First-principles data

When a Ga atom (bonded to 4 O; 2.47 Å from the defect) at interstitial H (charge +1; as a hydroxyl; nearest metals Ga at 2.5 Å, Ga at 2.7 Å, In at 2.8 Å, Ga at 3.3 Å and Ga at 3.9 Å) in a-InGaZnO4 (low density, 4.75 g/cc) is calculated with DFT (r2SCAN) (remark: such values missed their lab check; a learned potential made the glass; includes a lasting rearrangement of the glass), the quadrupole coupling C_Q of ⁷¹Ga is 19.6 MHz and the field-gradient asymmetry η is 0.75.